Simulation summary

Ge2LiSr (Pnma)
functional: r2SCAN meta-GGA
lithium electric field gradient (Vzz): 0.06 ×10²¹ V/m²
η of the EFG at Li: 0.29
magnitude of e²qQ/h at the Li site: 0.060 MHz
max. NQR freq. (Li): 0.031 MHz
strontium electric field gradient (Vzz): -2.42 ×10²¹ V/m²
η of the EFG at Sr: 0.18

CoFeGa2 (P4/mmm)
functional: r2SCAN meta-GGA
gallium electric field gradient (Vzz): 1.00 ×10²¹ V/m²
η of the EFG at Ga: 0.88
magnitude of e²qQ/h at the Ga site: 4.15 MHz
max. NQR freq. (Ga): 2.33 MHz

IrZnIn (Pmmm)
functional: r2SCAN meta-GGA
zinc electric field gradient (Vzz): 12.4 ×10²¹ V/m²
η of the EFG at Zn: 0.55
magnitude of e²qQ/h at the Zn site: 36.5 MHz
max. NQR freq. (Zn): 10.4 MHz
indium electric field gradient (Vzz): 34.8 ×10²¹ V/m²
η of the EFG at In: 0.50

Co5GeMn6 (Cmmm)
functional: r2SCAN meta-GGA
germanium electric field gradient (Vzz): 0.56 ×10²¹ V/m²
η of the EFG at Ge: 0.81
magnitude of e²qQ/h at the Ge site: 2.65 MHz
max. NQR freq. (Ge): 0.418 MHz